| Crystal | Case | Functional | Closest N(ads)–Rh(surf) contact [Å] | d(N–N) in the adsorbate [Å] |
|---|---|---|---|---|
| N2 adsorbed on Rh(111) precovered with 4.0 NH per nm² | 1.01 nm² cell | rev-vdW-DF2 | 1.92 | 1.12 |